According to DFT-HSE06, the complex formed by a Sb substitutional and a Te substitutional in diamond cubic silicon (Fd-3m) (μ_tot(q = +2) = 1 μB, μ_tot(q = +1) = 0 μB) (remark: it has rearranged away from the named sites; the pair isn't bound at some charges; other motions may carry the capture; one vibration describes it poorly; such barriers missed their lab check, and real ones can be far lower) has a Marcus barrier for electron capture in charge state +2 of 0.13 eV.

At the r²SCAN+rVV10 level, a 4-atom Nb cluster on β-Si3N4(10-10) with 4.5 NH2 and 4.5 NH per nm² (unreacted with the surface) (remark: this method missed its lab check; may include a change of the surface itself; rests on an intact structure that is metastable against reacting with the surface; the flat form isn't level) shows a total energy difference, heaped or upright configuration minus flat-lying configuration of -0.40 eV.

According to harmonic transition-state theory on RPBE//rev-vdW-DF2, the reaction [CH3][N]1[SiH]2[N]([CH3])[C]12[CH3]* → cyclo[C(CH3)N(CH3)SiHN(CH3)]* on Ni/Si-terminated NiSi(010) (axes b < a < c) (remark: a pose with a barely broken bond is lower; it probably has a faster way to split; an earlier saddle may be higher; further bonds break past the saddle) has a log10(k_1/s⁻¹), forward step, T = 200 °C of 12.4, a log10(k_1/s⁻¹), forward step, T = 300 °C of 12.5 and a log10(k_1/s⁻¹), forward step, T = 400 °C of 12.6.

According to DFT-r2SCAN, the 12 non-hydroxyl O atoms (those within 4 Å of the defect) at interstitial H (charge -1; as a hydroxyl; nearest metals Zn at 2.5 Å, Ga at 2.6 Å, Ga at 2.6 Å, Zn at 2.7 Å and Zn at 2.9 Å) in amorphous gallium zinc oxide with an atomic Ga:Zn ratio of 1:1 (remark: not checked against measurements; a learned potential made the glass; metals trap two of the electrons; without the cell's charged background, about 0.2 eV higher per unit of positive charge) has a site-averaged initial-state O 1s CLBE shift relative to the same sites without the defect of -0.18 eV.

According to r²SCAN ΔSCF, an O atom (bonded to 2 Zr at 2.14 to 2.23 Å, 1 Hf at 2.15 Å and 1 Y at 2.27 Å; bonded to the added Y; 3.8 Å into the orthorhombic Hf0.5Zr0.5O2 from the electrode's outer plane that the polarization points towards) at Y on Hf's site (2.9 Å into the orthorhombic Hf0.5Zr0.5O2 from the electrode's outer plane that the polarization points towards) in a stack of orthorhombic Hf₀.₅Zr₀.₅O₂ capacitor with TiN(111) electrodes and an excess of 5.6 oxygen atoms per nm² (remark: atoms' shifts narrowly missed their lab check; one small model of the interface; the oxide has a head-to-head domain wall; the oxide's binding energies are probably too high) has a Fermi-level-referenced O 1s binding energy (calibrated with one measured line) of 531.80 eV.

According to transition-state theory on rev-vdW-DF2//r²SCAN+rVV10, the reaction O-SiH3* + iPrOH → O-SiH2(OiPr)* + H2 (co-reactant's ligand exchange; following O-H* + SiH3(NiPr2) → O-SiH3* + HNiPr2; the grafted Si is bonded to one O of the surface) on α-cristobalite SiO2(101) with 4.9 single silanols per nm² (1.63 nm² cell) (remark: r2SCAN+rVV10 missed its lab check on barriers; a higher saddle may lie on the way) has a base-10 logarithm of the forward reaction rate constant (s⁻¹) from the adsorbed complex at 300 °C of 1.0 and a base-10 logarithm of the forward reaction rate constant (s⁻¹) from the adsorbed complex at 400 °C of 2.5.

According to rev-vdW-DF2, the reaction Cu(hfac)(cod)(g) + 1/2 chd(g) → Cu(s) + Hhfac(g) + cod(g) + 1/2 C6H6(g) (Hhfac: hexafluoroacetylacetone (enol), chd: 1,3-cyclohexadiene, cod: 1,5-cyclooctadiene, hfac: hexafluoroacetylacetonate) (remark: this method missed its lab check, putting depositions too far uphill) has a ΔE_rxn (electronic) of -0.11 eV, a free energy change of the reaction at 200 °C, 1 bar of each gas of -0.95 eV, a free energy change of the reaction at 300 °C, 1 bar of each gas of -1.12 eV and a free energy change of the reaction at 400 °C, 1 bar of each gas of -1.28 eV.

At the DD-r²SCAN level, As incorporated on the O sublattice in cubic indium(III) oxide (μ_tot(q = +2) = 1 μB, μ_tot(q = +1) = 0 μB) (remark: it has rearranged away from the named sites; one charge is never the lowest (negative U); the host also self-traps holes; such values missed their lab check) shows an emission FWHM at 0 K for hole capture in charge state +1 of 0.41 eV.

According to HSE06 on r²SCAN geometries, an O atom (bonded to 2 In and 1 Ga; 3.03 Å from the defect) at interstitial H (charge -1; as H on metal; nearest metals In at 1.8 Å, In at 2.1 Å, In at 3.1 Å, Ga at 3.3 Å and Ga at 3.3 Å) in amorphous indium gallium oxide with an atomic In:Ga ratio of 1:1 (remark: such values missed their lab check; a learned potential made the glass; usually not the lowest form at this charge; includes a lasting rearrangement of the glass) has a ¹⁷O quadrupole coupling constant (C_Q) of 5.18 MHz.

According to r²SCAN on HSE06 geometries, the Si self-interstitial in 4H-silicon carbide (P6₃mc) (4H polytype, charge +1, spin 1/2, about C1 symmetry, nucleus: Si with 4 C at 1.82 to 2.02 Å and 1 Si at 2.36 Å, with the most spin) (remark: this charge is never the stable one; probably depends on the cell's size; sensitive to the k-mesh; rough, as it's sensitive to the k-mesh; the isotropic part lacks core polarization) has a ²⁹Si isotropic hyperfine coupling constant of -31.9 MHz and a ²⁹Si dipolar hyperfine coupling T (A∥ = a_iso + 2T) of -6.32 MHz.

At the ωB97X-D3(BJ) level, the gas-phase oxidative addition IrH(PF3)3 + H2O → IrH2(OH)(PF3)3 shows an O–H distance in the product (broken bond) of 2.68 Å, a Mayer's bond order for the ruptured oxygen-hydrogen bond in the reaction product of 0.00, a length of the new iridium–oxygen bond in the reaction product of 2.07 Å, a Mayer bond order of the new Ir-O bond in the product of 0.67, a length of the new iridium–hydrogen bond in the reaction product of 1.62 Å and a Mayer bond order of the new Ir-H bond in the product of 0.79.

According to DFT-r2SCAN, a Ga atom (bonded to 4 O; 3.56 Å from the defect) at an O vacancy (charge 0; the missing O was bonded to 4 Ga; nearest metals Ga at 2.0 Å, Ga at 2.1 Å, Ga at 2.3 Å, Ga at 2.3 Å and Ga at 3.1 Å) in Ga₂O₃ in the amorphous state (remark: not checked against measurements; a learned potential made the glass; with the core hole its sign may differ) has an initial-state Ga 1s core-level shift (CLS) from the mean Ga binding energy in the defect-free film of 0.51 eV and an initial-state ΔBE(Ga 1s) vs. the same atom without the defect of 0.08 eV.

According to DFT-r2SCAN, Zn substituting for Ti at the (113) twin boundary in C54 TiSi2 (substituting for Ti 2.0 Å from the boundary plane, one solute atom per 0.72 nm², with a the shortest axis and c the longest) (remark: not checked against measurements) has an E_seg relative to a substitutional site in bulk TiSi₂ (negative if bound) of -0.71 eV.

At the r²SCAN+rVV10 level, a Si atom (bonded to H and 3 C) of intact adsorbed SiHMe3 on Ge(100)-p(2×2) (clean, buckled dimers) (adsorbed at an areal density of 0.78/nm²) shows a bond length d(Si-H) of 1.56 Å, a distance from Si to its nearest bonded C neighbour of 1.85 Å, a largest bonded Si–C distance of 1.86 Å and a Δz above the uppermost heavy atom of the adsorbate-free surface of 2.2 Å.

According to DD-PBE0, chlorine interstitial defect in amorphous In-Ga-Zn oxide of metal composition In:Ga:Zn = 1:1:4 (remark: a learned potential made the glass; not checked against measurements; a lower hop is often missed; one hop doesn't show how mobile it is) has a standard deviation across sites of the lowest single-hop activation energy of Cl, charge -1 of 0.68 eV.

According to r²SCAN ΔSCF, the nearest metal to an H on metal at an O vacancy holding two H (charge 0) in amorphous indium gallium zinc oxide with an atomic ratio of In:Ga:Zn = 1:3:2 (remark: not checked against measurements; a learned potential made the glass) has a site-averaged Zn 2p CLS (4 Zn sites, site BE minus mean Zn BE in the defect-free film) of 0.27 eV, a Zn 2p BE shift vs. the defect-free film's Zn mean (lowest of 4 Zn sites) of -0.03 eV, a XPS binding-energy shift of Zn 2p from the zinc average in the defect-free film (highest value among 4 sites where the probed atom is Zn) of 0.68 eV and a 1-sigma scatter of the Zn 2p core-electron binding energy shift (ΔCEBE) across 4 sites where the atom concerned is zinc of 0.30 eV.

According to HSE06 on r²SCAN+rVV10 geometries, antipolar Pbca-Hf₀.₅Zr₀.₅O₂ with 6.25% of the host cations replaced by calcium and 3.12% of the oxygen sites left vacant to compensate (epitaxially strained to the (001) plane of the polar phase at +2% biaxial strain, in its own lowest-energy orientation, single Hf₁₅Zr₁₅Ca₂O₆₂ SQS) (remark: not checked against measurements) has a calculated energy gap (counting any defect levels) of 5.33 eV.

According to DFT-r2SCAN, an O atom (bonded to 2 In and 2 Zn; 3.72 Å from the defect) at interstitial H (charge -1; as H on metal; nearest metals Zn at 1.6 Å, Zn at 1.7 Å, Zn at 2.0 Å, Zn at 2.6 Å and Zn at 3.4 Å) in amorphous indium zinc oxide with an atomic In:Zn ratio of 1:3 (remark: such values missed their lab check; a learned potential made the glass; usually not the lowest form at this charge; the sign means little, as η is near 1) has a ¹⁷O quadrupole coupling constant (C_Q) of -2.53 MHz and an asymmetry parameter of the nuclear quadrupole interaction of 0.96.

At the transition-state theory on HSE06-D3(BJ)//r²SCAN+rVV10 level, the etch step (*Ge)(*Si)GeCl2 + Cl(g) → (*Ge)GeCl3 + *Si• (Cl• breaking the Ge-Si back bond, from the Ge side; once the site has reacted with 1 Cl2) on Si₀.₅Ge₀.₅(100)-(2×1) surface, each dimer atom capped by one Cl (at a site where one Ge atom starts bonded to Cl at 2.18, Cl at 2.27, Si at 2.44, Ge at 2.53 Å, 1.22 nm² cell) (remark: this method missed its lab check on barriers; includes the strain of a crowded layer; one random arrangement of the alloy; semilocal DFT tends to lower or remove radicals' barriers; the path was followed in a higher electronic state; the saddle may be that of another motion) shows a log10 of the surface reaction rate constant in s⁻¹ at 25 °C, from the adsorbed state of 6.9, a log10 of the surface reaction rate constant in s⁻¹ at 250 °C, from the adsorbed state of 9.2 and a log10 of the surface reaction rate constant in s⁻¹ at 600 °C, from the adsorbed state of 10.4.

According to r²SCAN+rVV10, a T-phase (P42/nmc) HfO₂ (112) film with 8 layers of metal ions and vacuum on both sides (reference cell for hkl: 3.6 × 3.6 × 5.2 Å, adsorbate loading per face: 3 HCl per 36 Å²) (remark: not checked against measurements; it may have no barrier to the lower form; sensitive to the arrangement of H; only metastable) has a CN_eff (cation layer 7 from the higher-E_vac side) of 6.7 and a CN_eff (cation layer 8 from the higher-E_vac side) of 6.3.

According to rev-vdW-DF2, SiH2I2 adsorbed on Si-terminated CoSi2(111) precovered with 3.4 acac per nm² (1.49 nm² cell, acac: acetylacetonate) (remark: this method missed its lab check on clean surfaces; the surface itself rearranges; the layer rearranges into a lower form than its reference; the layer has a lower arrangement that the search missed; the clean surface's cell may differ in width) has a change in adsorption energy relative to the clean surface (positive = weaker binding) of 0.22 eV.

According to HISS + transition-state theory with a kT/h prefactor, a regular O atom near the interface of amorphous SiO2 on rutile SnO2(101) (1.9 Å into the amorphous SiO2 from interface 1, total charge +1, reaction: O-H → H on another O, sought towards the channel's middle) (remark: one path at one site in one model; a route with other bond changes is lower; not checked against measurements) has a decadic logarithm of the forward rate constant in 1/s, corrected for zero-point energy, at 125 °C of -0.4, a decadic logarithm of the forward rate constant in 1/s, corrected for zero-point energy, at 400 °C of 5.3, a base-10 logarithm of the reverse rate constant (s⁻¹) including zero-point energy at 125 °C of 10.0 and a base-10 logarithm of the reverse rate constant (s⁻¹) including zero-point energy at 400 °C of 11.4.

According to DFT-HSE06, Pd incorporated on the Ge sublattice in triclinic Ge₄SeS₃ (P-1) (chemically ordered alloy, 2i lattice site, coordination shell of 2 S and 1 Se with mean radius 2.48 Å) (remark: less sure for a partly filled d or f shell) has a transition level ε(0/-1) measured from the VBM of 0.68 eV, a transition level ε(0/-1) measured down from the CBM of 0.96 eV, a transition level ε(-1/-2) measured from the VBM of 0.95 eV and a transition level ε(-1/-2) measured down from the CBM of 0.69 eV.

According to HSE06 on r²SCAN+rVV10 geometries, Ga-substituted polar orthorhombic Hf₀.₇₅Zr₀.₂₅O₂ with Ga on 12.5% of cation sites and 3.12% of the O sites vacant to compensate it (cell relaxed to zero stress, single Hf₂₁Zr₇Ga₄O₆₂ SQS, lowest-energy polarization inversion path found with no imposed uniformity, 32 f.u.) (remark: not checked against measurements) has a polarization switching barrier of 50.7 meV per formula unit.

At the PBEsol on r²SCAN+rVV10 geometries level, a vacuum-separated Hf₀.₅Zr₀.₅O₂ (111) slab containing 6 cation planes and constructed from the non-centrosymmetric orthorhombic structure (space group Pca2_1) (polar axis c, Hf and Zr in alternate planes, with 1 × (OH⁻ added on the positive face and H⁺ added on the negative face), doped with 1 Ti for Hf per 45 Å² cell, dopants in the outermost cation layer at the polarization's negative face) (remark: not checked against measurements; sensitive to the arrangement of H) shows a vacuum-level offset of the doped film minus that of the undoped film (positively polarized surface relative to negatively polarized surface) of -0.11 eV.

According to RPBE//rev-vdW-DF2, CH₃C(C)(O)O(ads) on Ir(100) (remark: the same calculation in rev-vdW-DF2 missed its lab check) has a formation energy w.r.t. CH₄(g) + H₂O(g) + H₂(g) of 5.13 eV.

According to HSE06 on r²SCAN+rVV10 geometries, a vacuum-separated ZrO₂ (011) slab containing 8 cation planes and constructed from the non-centrosymmetric orthorhombic structure (space group Pca2_1) (polar c axis, 1 × (3 O → 2 N) per 38 Å² cell on each surface) (remark: not checked against measurements; the k-mesh can miss a band edge) has an electron affinity (positive polarization face) of 2.07 eV.

At the LAK on r²SCAN geometries level, Ge-doped InGaZnO₄ (R3m, 4% of Zn sites, 4.9×10²⁰ cm⁻³) (periodically doped crystal, Ga and Zn segregated by layer, neutral dopants, cell held at the pristine r2SCAN size and shape, no spin-orbit interaction) (remark: not checked against measurements) shows a Fermi energy referenced to the CBM (RBA, dopant-free host, same electron density) of 1.107 eV and a g(E_F) of the undoped host in the rigid-band model at equal electron concentration of 1.7e+21 per eV per cm³.

According to r²SCAN on r²SCAN+rVV10 geometries, reacted F2 (split into 2 × F (on Ti)) on (111) face of TiN with NH filling all positions of the missing next nitrogen layer (adsorbed at an areal density of 1.08/nm²) (remark: an idealized termination; other products may be lower) has a work function of the adsorbate-covered surface of 4.08 eV.

At the r²SCAN on r²SCAN+rVV10 geometries level, an N atom (bonded to H and 2 C, and to Rh of the surface) of intact adsorbed HNEtMe on bare (111)-oriented rhodium surface (adsorbed at an areal density of 1.01/nm²) shows a ground-state q_Bader(N) of -1.09 e, an atoms-in-molecules (AIM) charge on N with the core vacancy present and its charge counted of -1.18 e and a gain in QTAIM electron population of the adsorbate due to the core hole (exaggerates the charge transfer) of 0.48.

At the PBEsol ΔSCF on r²SCAN geometries level, the complex formed by La incorporated on the Al sublattice and the H interstitial in α-aluminum oxide (R-3c) (charge +1, atom: O with 1 H at 0.99 Å, 3 Al at 1.93 to 2.15 Å and 1 La at 2.59 Å, 1.0 Å from the defect) (remark: such values missed their lab check) shows an O 1s core-level shift relative to the perfect crystal of 2.05 eV.

According to HSE06 (relaxed in HSE06), interstitial F in amorphous In-Ga oxide (In:Ga = 1:5) (at a site where it rests at charge -1 as a fluoride ion, with F bonded to Ga at 1.83 Å, In at 2.15 Å, Fermi level at the conduction band minimum, against ½F2) (remark: a learned potential made the glass; not checked against measurements; one site in one model) has an E_f (q = -1) of -3.27 eV.